- surface reaction HCOOH(ads) + Br(ads) → HCOO(ads) + HBr(ads) on Mo(110) bearing 5.3 preadsorbed Br per nm², surface cell area 1.12 nm²: harmonic transition-state theory on RPBE//rev-vdW-DF2 (remark: the layer rearranges into a higher form than its reference, and a lower one may exist) log10 of the forward rate constant in s⁻¹ at 200 °C, per site at unit coverages 1.9, log10 of the forward rate constant in s⁻¹ at 300 °C, per site at unit coverages 3.9, log10 of the forward rate constant in s⁻¹ at 400 °C, per site at unit coverages 5.3, log10 of the reverse rate coefficient in s⁻¹ per surface site at 300 °C, for unit coverages of the reacting species 7.8
- monoclinic ZrO2, space group P21/c, doped with magnesium (6.25% of cation sites) and containing 3.12% compensating oxygen vacancies, Zr30Mg2O62 SQS supercell, one configuration, matched to the polar phase's (001) plane at 0% biaxial strain, own lowest-energy orientation: DFT-PBEsol (remark: not checked against measurements) average low-frequency dielectric constant at constant strain 19.6, static ε^S33 in the film frame, long axis along the normal and twofold axis in the plane 16.8, one third of the trace of the optical dielectric tensor 5.14, lowest principal static κ at fixed strain 16.7, middle eigenvalue of the static dielectric tensor at fixed strain 20.9, highest principal component of the static clamped-strain permittivity 21.1
- AlCl3F(a) → AlCl2F(a) + Cl(a) on the Al-terminated (110) face of Al3Ti: r2SCAN+rVV10//rev-vdW-DF2 (remark: this method puts whole depositions too far uphill) ΔE of reaction with adsorbates at infinite separation -0.27 eV
- the gas-phase reaction Ru(CO)5 → Ru(CO)4 + CO: CCSD(T)//PBE0-D3(BJ) (remark: the same calculation in ωB97M-V missed its lab check) ΔH_rxn at 298 K 124.1 kJ mol⁻¹
- gas-phase DEA pathway of BCl2(NSi2H6) with BCl2⁻ as the ionic fragment and NSi2H6 as the neutral fragment: r2SCAN-D4//ωB97X-D3(BJ) (remark: not checked against measurements) reaction threshold energy from thermochemistry at 0 K 4.32 eV
- amorphous InGaZnO4 generated with a cooling rate of 3 K/ps, O atom (bonded to 3 In and 1 Zn; 2.52 Å from the defect) at interstitial H (charge -1; as H on metal; nearest metals Zn at 1.8 Å, In at 2.0 Å, Zn at 2.1 Å, Ga at 3.1 Å and Ga at 3.4 Å): LAK on r2SCAN geometries (remark: such values missed their lab check; a learned potential made the glass; usually not the lowest form at this charge; includes a lasting rearrangement of the glass) ¹⁷O quadrupole coupling constant (C_Q) -0.89 MHz
- aqueous [Ga(H2O)6]³⁺, octahedral, singlet: ωB97M-V/SMD//B3LYP-D4 with no outer waters IAO-derived charge on the gallium atom 1.45 e, average net charge per water ligand from IAO population analysis 0.26 e, intrinsic atomic orbital (IAO) charge of the most positive hydrogen 0.459 e
- splitting of chemisorbed CH2NH into adsorbed CH2N and a hydrogen adatom on Al-terminated θ-CuAl2(001): harmonic transition-state theory on r2SCAN+rVV10//rev-vdW-DF2 (remark: the same calculation in rev-vdW-DF2 missed its lab check on barriers) log10 k_fwd (s⁻¹) at 200 °C -1.7, log10 k_fwd (s⁻¹) at 300 °C 1.0, log10 k_fwd (s⁻¹) at 400 °C 2.8, log10 of the reverse rate coefficient in s⁻¹ per surface site at 300 °C, for unit coverages of the reacting species 5.6, log10 of the reaction probability per incident gas molecule at 300 °C 0.0